First-principles data

formula & space group & case & theory & remark & result \\
\hline
ordered Ba$_{0.5}$Sr$_{0.5}$O$_{2}$ & C2/m & P = 12 GPa & sX-LDA & - & calculated lowest direct bandgap 4.021 eV; optical transition energy (median) 11.94 eV \\
AgI$_{3}$ & R-3m & P = 1.5 GPa & HSE06 hybrid DFT & - & calculated lowest direct bandgap 0.884 eV \\
RhMnAs & P-62m & parallel spin configuration & DFT (PBEsol) & - & net magnetic moment μ 1.06 μB/atom \\
NiPt$_{3}$Mo & C2/c & - & DFT (PBEsol) & - & D(E) averaged from about 0.2 eV below to about 0.2 eV above E$_{F}$ 0.964 states/eV per atom \\
FeO$_{4}$ & I-42m & - & HSE06+D3 & - & volume per atom 15.6 Å3/atom \\
ordered Ba$_{0.5}$Sr$_{0.5}$Cd & R3m & lattice parameters set to BaSrZn$_{2}$ values & MACE-MPA-0 (machine-learned potential) & - & elastic stiffness constant C$_{44}$ 8.37 GPa; Poisson's ratio ν$_{H}$ in the Hill approximation 0.372; polycrystalline longitudinal sound velocity 2.676 km s⁻¹; transverse acoustic velocity v$_{T}$ in polycrystalline form 1.208 km s⁻¹; Debye temperature (elastic) 121.2 K \\
Mo$_{6}$ZrP$_{4}$ & P-6m2 & - & SevenNet-0 (machine-learned potential) & - & bulk elastic modulus 223 GPa \\
Cs2PdF6 & Fm-3m & on the lattice of Fr2PdF6 & DD-PBE0 & - & calculated lowest direct bandgap 8.140 eV \\
Zn$_{2}$Rh$_{4}$TiMg & P4/mmm & ordered P4/mmm structure with 33% unlike-atom pairs & PET-OMat-S (machine-learned potential) & - & energy relative to the P4/mmm ordering with 100% unlike pairs 13.16 meV/atom \\
C$_{22}$H$_{4}$F$_{8}$O$_{2}$ & P-1 & P = 2 GPa & PET-MAD-S 1.6+D3(BJ) (machine-learned potential) & - & wavenumber of the lowest-lying optical phonon at the Brillouin zone centre (negative if imaginary) 47.53 cm⁻¹ \\
HfAg$_{2}$SeO$_{6}$ & Fm-3m & lattice parameters set to Ag$_{2}$HfTeO$_{6}$ values & mBJ & - & electron band mass 0.48 m₀ \\
NiMgN & P4/mmm & - & r2SCAN meta-GGA & - & volume per atom 11.4 Å3/atom \\
AgNaIn2S4 & I-42m & - & DFT (PBEsol) & without LO-TO splitting & maximum zone-center phonon frequency (no LO-TO splitting) 312 cm⁻¹ \\
Ga$_{2}$Hf$_{3}$ & P4/mbm & lattice parameters set to Hf$_{3}$Si$_{2}$ values & SevenNet-l3i5 (machine-learned potential) & - & G$_{H}$ 46.05 GPa; E$_{VRH}$ 126.7 GPa; elastic stiffness constant C$_{11}$ 235.5 GPa; elastic stiffness constant C$_{12}$ 151.3 GPa; elastic stiffness constant C$_{13}$ 150.6 GPa; elastic stiffness constant C$_{33}$ 174.3 GPa \\
Sn$_{3}$Ti$_{3}$Sc$_{2}$Zr & Amm2 & - & BEEF-vdW & - & D(E) averaged from about 0.2 eV below to about 0.2 eV above E$_{F}$ 1.187 states/eV per atom \\
Ni$_{3}$CoPt$_{4}$Mn & Imm2 & (001) in-plane biaxial strain of +2% & DFT (PBEsol) & - & calculated electronic band gap 0.00 eV \\